Simulation summary

At the PBEsol on r²SCAN+rVV10 geometries level, a short-circuited capacitor of tetragonal P4mm PbZr0.5Ti0.5O3(001) with TiN(001) electrodes (16 cation planes thick, ending in (Zr,Ti)O2 below and PbO above, ordered alloy, rock-salt TiN strained to fit the film, abrupt single-domain model) (remark: not checked against measurements; the electrode is strained by up to 5.5%; sensitive to spin; a band edge may be pinned at the Fermi level; carriers spilled into the film in r2SCAN+rVV10, so barriers and fields reflect a pinned band edge, not the interface; electrons in the film probably pin an interface's barrier) shows a difference in average electron barrier height of the two interfaces (polarization up minus down) of 0.37 eV.

According to TASK on r²SCAN+rVV10 geometries, a short-circuited metal-insulator-metal stack (metal: Mo(110), insulator: wurtzite Al0.67Sc0.33N(0001)) (8 cation planes thick, ordered alloy with zigzag chains of the rarer cation, bcc Mo strained to fit the film, single domain, with 1/3 O added for each outermost cation at its top interface) (remark: not checked against measurements; an interface reacted) has a difference in average electron barrier height of the two interfaces (polarization up minus down) of -0.33 eV.

At the r²SCAN+rVV10 level, a shorted capacitor of polar (Pca21) Hf0.5Zr0.5O2 (001) between Ti-ended TiN(111) electrodes (8 cation planes thick, ordered alloy, rock-salt TiN strained to fit the film, single domain, polarization counted from cubic fluorite, with Ge in place of all the outermost cations at its top interface) (remark: not checked against measurements; an interface reacted) shows a difference in average electron barrier height of the two interfaces (polarization up minus down) of -0.04 eV, an energy difference between polarization states (up minus down) of -0.99 J/m² and a top-electrode voltage at which both polarization states are equally stable (to first order) of 1.10 V.